Computed values

When Al3NiPtZnZr3 [P-6] is calculated with DFT-r2SCAN (remark: doubtful: the average over energy may be far from the value at the Fermi level itself, and can even change the other way), the DOS near EF (about ±0.2 eV) is 0.405 states/eV per atom.
When PtSr2P [Amm2] is calculated with SCAN, the DOS near EF (about ±0.2 eV) is 0.563 states/eV per atom and the average vF is 3.055 10⁵ m/s.
We ran optB88-vdW on In6AgBa [P4/mmm] (remark: doubtful) and found that its DOS near EF (about ±0.2 eV) is 0.294 states/eV per atom.
We ran DFT (LDA) on MoTi3Si2 [Cmmm] and found that its DOS near EF (about ±0.2 eV) is 0.853 states/eV per atom.
When LaSiAl3 [I4mm] (on the lattice of LaGaAl3) is calculated with OFR2, the DOS near EF (about ±0.2 eV) is 0.420 states/eV per atom.
We ran DFT-PBEsol on AuNiRu4 [P4/mmm] and found that its DOS near EF (about ±0.2 eV) is 1.190 states/eV per atom, its degree of spin polarisation around EF is -3.78 %, its VRH shear modulus G is 127.3 GPa, its modulus of elasticity (Hill average) is 329.6 GPa, its C11 is 482.9 GPa and its C12 is 131.2 GPa.
When BiPbPtO6 [P312] (+2.4% biaxial strain in the (0001) plane, other dimensions held) is calculated with vdW-DF3-opt2, the DOS near EF (about ±0.2 eV) is 0.494 states/eV per atom, the elastic strain energy is 13.13 meV per atom and the ⟨σ∥⟩ (tension positive) is 6.141 GPa.
We ran DFT-HSE06 on Al5CuTa2 [P4/mmm] (on the lattice of Mo2CuAl5) and found that its DOS near EF (about ±0.2 eV) is 0.364 states/eV per atom.
When W5Cu [P4/mmm] is calculated with HSE12s, the DOS near EF (about ±0.2 eV) is 0.460 states/eV per atom.
We ran DFT-PBEsol on Al5P3NSb [R3m] and found that its DOS near EF (about ±0.2 eV) is 0.082 states/eV per atom.
When MnO [P63mc] is calculated with DFT (LDA) (remark: not the ground state), the DOS near EF (about ±0.2 eV) is 0.538 states/eV per atom, the degree of spin polarisation around EF is -26.73 % and the largest single-site spin moment (m_max) is 4.318 μB. Measurements on MnO (phase not stated) find an ordered moment of 4.58 μB (for Mn, type-II antiferromagnetic phase).
We ran DFT (LDA) on Ru2MoTi3 [P4/mmm] (on the lattice of Zr3MoRu2) and found that its DOS near EF (about ±0.2 eV) is 0.842 states/eV per atom.
We ran rSCAN on Ag2InAu [P4/mmm] and found that its DOS near EF (about ±0.2 eV) is 0.257 states/eV per atom.
We ran DFT-r2SCAN on Al2Cu2Ag2ZrHf [P-4m2] and found that its DOS near EF (about ±0.2 eV) is 0.324 states/eV per atom.
We ran DFT-r2SCAN on AgW5 [Cmmm] and found that its DOS near EF (about ±0.2 eV) is 0.786 states/eV per atom.
We ran revTPSS on Sn2Ge3Si3 [R3m] and found that its DOS near EF (about ±0.2 eV) is 0.042 states/eV per atom.
We ran DFT-HSE06 on Sc4AsSb2Bi [P2/m] (-3.6% biaxial strain in the (001) plane, other dimensions held) and found that its DOS near EF (about ±0.2 eV) is 0.110 states/eV per atom, its elastic strain energy is 36.20 meV per atom and its ⟨σ∥⟩ (tension positive) is -7.088 GPa.
When VTiGe [Pmm2] is calculated with HISS, the DOS near EF (about ±0.2 eV) is 0.415 states/eV per atom.
We ran DFT-HSE06 on Au2V [I4/mmm] (remark: not the ground state) and found that its DOS near EF (about ±0.2 eV) is 0.334 states/eV per atom, its degree of spin polarisation around EF is -16.74 % and its largest single-site spin moment (m_max) is 2.530 μB.
We ran DFT (LDA) on CoMo [P4/mmm] and found that its DOS near EF (about ±0.2 eV) is 0.616 states/eV per atom and its average vF is 5.499 10⁵ m/s.
When IrLaYSr2 [P4/mmm] is calculated with WC, the DOS near EF (about ±0.2 eV) is 1.033 states/eV per atom.
We ran optB88-vdW on Au2SnSb [R-3m] (+1.5% biaxial strain in the (11-20) plane, other dimensions held) and found that its DOS near EF (about ±0.2 eV) is 0.512 states/eV per atom, its average vF is 9.287 10⁵ m/s, its elastic strain energy is 5.050 meV per atom and its ⟨σ∥⟩ (tension positive) is 2.015 GPa.
We ran r²SCAN+SOC on Al3CoRe2 [P4/mmm] and found that its DOS near EF (about ±0.2 eV) is 0.725 states/eV per atom.
When Al3ZnHf3Si2 [P-62m] is calculated with DFT-PBEsol, the DOS near EF (about ±0.2 eV) is 0.515 states/eV per atom, the VRH shear modulus G is 69.56 GPa, the modulus of elasticity (Hill average) is 177.9 GPa, the C11 is 211.5 GPa, the C12 is 99.82 GPa and the C13 is 96.43 GPa.